Calculated properties

DFT-PBE gives Ba5Re2N8 (P-4) a total magnetic moment per atom of 0.00 μB per atom.
DFT (r2SCAN) gives Cs3H2PO3(HPO3) (Cm) a total magnetic moment per atom of 0.00 μB per atom.
r²SCAN+rVV10 predicts that α-B6O has a total magnetic moment per atom of 0.00 μB per atom.
r²SCAN+rVV10 predicts that Li5LaGe2 (#166) has a total magnetic moment per atom of 0.00 μB per atom.
hybrid DFT (HSE06) predicts that Cs2FeF6 (#139) has a total magnetic moment per atom of 0.44 μB per atom.
r²SCAN+U predicts that CoPO4·H2O (C2/c) has a total magnetic moment per atom of 0.00 μB per atom.
DFT (r2SCAN) predicts that UPdSn (P63/mmc) has a total magnetic moment per atom of 0.00 μB per atom.
DFT (r2SCAN) predicts that B36O5 (#8) has a total magnetic moment per atom of 0.00 μB per atom.